Formula, Space group, Case, Functional, Remark, Result
HfZrCr3Mo, R3m, -, r²SCAN, -, "density of states within about 0.4 eV of the Fermi energy 0.686 states/eV per atom; highest Γ-point phonon frequency of the simulation cell 342.5 1/cm; energy of mixing ΔE_mix (reference states: HfZrCr4 and HfZrMo4, both in space group F-43m) 17.51 meV/atom"
Ti3TaMoAl, I4/mmm, -, r2SCAN+rVV10, -, density of states within about 0.4 eV of the Fermi energy 1.185 states/eV per atom
Sn3VS7Te, P3m1, lattice parameters set to Sn3ZrS7Te values, BEEF-vdW, doubtful: it relaxed to a cell whose proportions differ from the given one's by over 8%, density of states within about 0.4 eV of the Fermi energy 0.274 states/eV per atom; electron spin polarization in an energy window around EF 59.21 %; largest atomic spin magnetic moment 1.481 μB
Mo2WRu3Ni6, C2/m, -1.2% biaxial strain in the (001) plane, vdW-DF2, -, "density of states within about 0.4 eV of the Fermi energy 1.005 states/eV per atom; strain energy per atom 5.488 meV/atom; average in-plane normal stress (+ tensile, − compressive) -5.179 GPa"
HfZrTaNbGe2, C2/c, -, mBEEF, -, "density of states within about 0.4 eV of the Fermi energy 0.475 states/eV per atom; energy of mixing ΔE_mix (reference states: Zr2TaNbGe2 and Hf2TaNbGe2, both in space group Immm) 1.389 meV/atom"
BaNbB4, Cmmm, -, optB88-vdW, -, density of states within about 0.4 eV of the Fermi energy 0.263 states/eV per atom
YPdHgGe2, F222, -, HSE06, -, density of states within about 0.4 eV of the Fermi energy 0.204 states/eV per atom
AuNa2Ag, I-4m2, -, LDA, -, density of states within about 0.4 eV of the Fermi energy 0.278 states/eV per atom